Computed values

ωB97M-V//r²SCAN+rVV10 gives Sn(NMe2)4 adsorbed on Si(111), with one H on each top Si atom (adsorbed without dissociation, 0.87/nm²) (remark: not checked against measurements) an energy of adsorption, negative when adsorption is favorable of -0.61 eV. ωB97M-V//ωB97X-D3(BJ) gives the gas-phase dissociation Nb(NMe2)⁺ → Nb⁺ + NMe2 (remark: not checked against measurements; unsure, as CCSD(T) disagrees; an atom's spin-orbit lowering may be too small) a dissociation energy D_0 of 3.99 eV. r²SCAN+rVV10 predicts that a free-standing (001) film of 6 cation layers cut from antipolar orthorhombic (Pbca) HfO2 (indexed on a 10.0 × 5.2 × 5.0 Å cell, with 2 H2O taken up on each face per 52 Å² cell) (remark: not checked against measurements; sensitive to the arrangement of H) has an average bond length d of OH with 2 cation neighbors on the lower-vacuum-level side of 2.18 Å and a mean QTAIM charge of OH bonded to 2 cations at the surface with the lower vacuum energy level of -0.69 e. r²SCAN+rVV10 gives wurtzite ZnO with Mg on 50% of the cation sites ((0001) film at +2% biaxial strain, one quasi-random Zn24Mg24O48 cell, uniform polarization reversal through the layered hexagonal structure) (remark: this method missed its lab check; real films switch at far lower fields) an Ec (intrinsic, max. path slope, forward) of 10.2 MV/cm and an Ec (intrinsic, max. path slope, backward) of 10.2 MV/cm. transition-state theory on optB88-vdW//r²SCAN+rVV10 gives the reaction toluidine → C7H8N* + H* (by N-H scission, opening one of the surface's Si-N bonds; toluidine = p-toluidine) on a-Si₃N₄ surface bearing 4.3 NH₂ groups and 4.3 NH groups per nm² (1.16 nm² supercell, gas pressure 10 Pa) (remark: r2SCAN+rVV10 missed its lab check on sticking probabilities; its edge-sharing tetrahedra may be unusually reactive; one patch of a glass that a learned potential made; the slab has a lower form) a log10 of the net rate per site in s⁻¹ at 150 °C, for this reaction in the absence of competing ones of -9.4, a log10 of the net rate per site in s⁻¹ at 250 °C, for this reaction in the absence of competing ones of -8.0, a log10 of the net rate per site in s⁻¹ at 350 °C, for this reaction in the absence of competing ones of -7.0 and a log10 of the net rate per site in s⁻¹ at 450 °C, for this reaction in the absence of competing ones of -6.4. one-shot HSE06 on r²SCAN+rVV10 orbitals and geometries predicts that a free-standing (100) film of 8 cation layers cut from tetragonal (P42/nmc) ZrO2 (indexed on a 3.6 × 3.6 × 5.2 Å cell, with 5 H2O taken up on each face per 37 Å² cell) (remark: this method missed its lab check; some molecules are loosely bound and turn easily; sensitive to the arrangement of H; the k-mesh can miss a band edge) has an average bulk-referenced IP of the two surfaces of 6.80 eV. HSE06-D3(BJ)//r²SCAN+rVV10 gives MoO2Cl2 adsorbed on a full inhibitor layer of butyl(dimethylamino)dimethylsilane (bound by SiMe2(nBu)(NMe2) + H* → SiC6H15* + C2H7N; 2.1 per nm²) on amorphous SiO₂ surface with an OH density of 4.1 nm⁻² (supercell area of 1.45 nm²) (remark: not checked against measurements; one patch of a glass that a learned potential made; the slab has a lower form) a non-dissociative adsorption energy (negative if bound) of -0.68 eV. r²SCAN+rVV10 gives charge-compensated La/Si co-doped polar orthorhombic ZrO₂ (Pca2_1) with La on 12.5% and Si on 6.25% of cation sites and vacancies on 3.12% of O sites (0 GPa, Zr₂₆La₄Si₂O₆₂ quasirandom supercell, single configuration) (remark: the polar phase is strongly distorted) an ECN of La of 7.0, a mean bond length of lanthanum atoms of 2.428 Å, an ECN of Zr of 6.2, a mean bond length of zirconium atoms of 2.130 Å, an ECN of Si of 4.0 and a mean bond length of silicon atoms of 1.660 Å. harmonic transition-state theory on RPBE//rev-vdW-DF2 predicts that the reaction MoNF5* → MoNF4* + F* on Mo/N-terminated β-Mo2N(001) has a log10 of the forward rate constant in s⁻¹ at 200 °C of 7.4, a log10 of the forward rate constant in s⁻¹ at 300 °C of 8.4, a log10 of the forward rate constant in s⁻¹ at 400 °C of 9.1 and a log10 kb (s⁻¹ per site, unit coverages) at 300 °C of -7.6. HSE06 at r²SCAN's lattice gives the (V_Si–Hᵢ) defect complex in zincblende Si₀.₅Ge₀.₅ (an ordered alloy, charge -1, C3v symmetry, local vibrational mode: the 2nd highest of 2, a bend or wag of H across its bond to Ge, 2-fold degenerate) (remark: the ground state's spin is unsure; another spin is lower in r2SCAN) a harmonic frequency calculated in the 64-atom host supercell with one k-point of 558 cm^-1. HSE06 (partly with r²SCAN force constants) + T-matrix and Boltzmann transport predicts that Sb on B's site in cubic BAs in F-43m (neutral, 1e20 defects/cm³) (remark: the same calculation in r2SCAN missed its lab check; rough, as its electronic state depends on the k-points; rough, as an atom is too loosely held to be harmonic; the force constants are rough) has a mean rate of pure mass-difference scattering of phonons by defects at 1.5 THz of 0.60 ns⁻¹, a mean rate of pure mass-difference scattering of phonons by defects at 2 THz of 2.5 ns⁻¹, a mean rate of pure mass-difference scattering of phonons by defects at 3 THz of 35 ns⁻¹, a mean rate of pure mass-difference scattering of phonons by defects at 4 THz of 130 ns⁻¹, a mean rate of pure mass-difference scattering of phonons by defects at 6 THz of 37 ns⁻¹ and a mean rate of pure mass-difference scattering of phonons by defects at 8 THz of 47 ns⁻¹. PBE0-D3(BJ) gives the gas-phase reaction Cu(thd)2 + H2 → CuH(thd) + Hthd (thd: 2,2,6,6-tetramethyl-3,5-heptanedionato) (remark: not checked against measurements; the saddle lies below the separated products; oxidative addition wasn't searched) an enthalpy of activation at 298 K (one step, relative to separated reactants) of 115.3 kJ mol⁻¹ and a ΔS_act at 298 K, 1 bar (one step, reactants at infinite separation) of -105 J/(mol K). LAK on r²SCAN geometries predicts that SnO2 (P42/mnm) with W on 3.12% of the Sn sites (8.6×10²⁰ cm⁻³) (periodic array of neutral dopants, at the undoped r2SCAN lattice, no spin-orbit coupling) (remark: not checked against measurements) has a mean energy of the third-lowest majority-spin W d level in the conduction band (above the valence band edge) of 3.55 eV, a bottom of the third-lowest majority-spin W d level in the conduction band (above the valence band edge) of 3.55 eV, a top of the third-lowest majority-spin W d level in the conduction band (above the valence band edge) of 3.57 eV, a filling of the third-lowest majority-spin W d level in the conduction band of 0.0 % and a share on W of the third-lowest majority-spin W d level in the conduction band of 75 %. PBE0-D3(BJ) on r²SCAN+rVV10 geometries predicts that one Xe atom in sp²-bonded amorphous phase of BN (at the bottleneck found in one amorphous cell, encircled by 8 B and 8 N atoms, centered 2.44 Å from the closest unperturbed network atom, Xe and B making the closest contact at 2.63 Å) (remark: not checked against measurements; the glass is a bond-switching model) has an activation energy of permeability (peak of the lowest-barrier path across the glass, gas-phase reference) of 3.20 eV and a diffusion energy barrier ΔE_diff (top of the easiest pathway through the glass, with the lowest-energy site as zero) of 2.91 eV. HSE06 on r²SCAN geometries gives a Ga atom (bonded to 4 O; 2.99 Å from the defect) at interstitial H (charge -1; as a hydroxyl; nearest metals Zn at 2.5 Å, Ga at 2.5 Å, In at 2.7 Å, Ga at 2.8 Å and Ga at 2.8 Å) in a-In–Ga–Zn–O with cation ratio In:Ga:Zn = 2:2:1 (remark: such values missed their lab check; a learned potential made the glass; metals trap two of the electrons, and in HSE06 such forms are almost never as stable as charge +1) a ⁷¹Ga C_Q of -13.5 MHz. r²SCAN+rVV10 with spin–orbit coupling predicts that a single Nb-for-W substitution in a freestanding 2H-WSe₂ monolayer strained in plane to εxx = εyy = +2% (remark: a carrier spreads over the cell; such values missed their lab check) has an ε(0/-1) − Ev of 0.37 eV, an Ec − ε(0/-1) of 0.80 eV and a vacuum-aligned ε(0/-1) of -4.80 eV. ωB97M-V/C-PCM//B3LYP-D4 gives the aqueous reaction Si(NH₂)F₂-N(SiH₃)₂ + OH⁻ (Si–N scission, SiN_x cluster model) (3 additional explicit water molecules, 1 M etchant, associative mechanism) (remark: this method missed its lab check; the change with temperature is unreliable; ωB97M-V's Si-N barriers are far below those from measured etch rates) a lg(k/s⁻¹) per bond from Eyring theory at 80 °C and c(etchant) = 1 mol/L of 2.8. r²SCAN-D4//ωB97X-D3(BJ) gives the product complex of the gas-phase silylation Nb((CH3)3CN)(N(CH3)2)3 + Si2H6 → Nb((CH3)3CN)(N(CH3)2)2(SiH3) + SiH3N(CH3)2 (singlet spin state) (remark: not checked against measurements) a ΔH_298 with respect to the isolated reactants of 6.8 kJ mol⁻¹. DD-RSH-CAM predicts that W on Zn's site in ZnTe in F-43m has a ZPL of the conduction-band-to-defect transition (initial charge state +1) of 1.55 eV, an E_rel (e⁻ capture at q = +1) of 0.22 eV, a mean phonon energy ħω for electron capture at q = +1 of 19 meV, a S (Huang–Rhys, lower bound) for e⁻ capture at q = +1 of 11.9, a classical nonradiative multiphonon (NMP) barrier for electron capture in charge state +1 of 1.99 eV and an emission peak energy for radiative electron capture in charge state +1 of 1.33 eV. PBEsol on rescaled r²SCAN geometries gives a freestanding nanowire (growth direction [110], diameter 1.52 nm) of Au in Fm-3m, no. 225 (30 atoms in one repeat length) (remark: not checked against measurements) a formation energy per atom relative to the parent bulk crystal at 0 K of 0.324 eV/atom and an energy relative to bulk, normalised to the nominal surface area (T = 0 K) of 1.14 J/m^2. harmonic transition-state theory on RPBE//rev-vdW-DF2 predicts that CH₂CO(a) → CH₂C(a) + O(a) on the Cu(111) facet (remark: the reactant is unbound in this method, so this means little) has a log10 of the forward rate constant in s⁻¹ at 200 °C of -6.1, a log10 of the forward rate constant in s⁻¹ at 300 °C of -3.1 and a log10 of the forward rate constant in s⁻¹ at 400 °C of -0.9. HISS gives O at an interstitial site in a-InGaZnO₄ (site forming a peroxide in charge state 0, one O bonded to Ga (1.91 Å) and In (2.13 Å), the other to two In (2.19 and 2.33 Å), Fermi level at the CBM, relative to ½O₂) (remark: a learned potential made the glass; not checked against measurements, and a related check on crystals missed; a single hole may be bound too weakly; one site in one model) an E_form, charge state -1 of -0.17 eV. r²SCAN+rVV10 gives Ti grown pseudomorphically on Ta(110) (2 ML) a workfunction of 4.12 eV, a closest film–substrate contact to Ta, first film layer of 2.86 Å, a layer-resolved Hirshfeld spin moment per atom of the top layer, absolute value of 1.31 μ_B and a surface-layer d-band centre with respect to the Fermi level of 1.34 eV. HSE06 gives oxygen vacancy defect in a monoclinic-phase HfO₂(010) capacitor with top and bottom TiN(001) electrodes and 7.5 more oxygen atoms per nm² (1.6 Å from the terminating plane of the electrode at interface 1, local bonding 1 Hf + 1 Ti, density per area 9.4×10¹³ cm⁻²) (remark: one site in one model; only metastable here) a number of electrons donated to the metal gate by the defect, Bader partitioning of 0.92.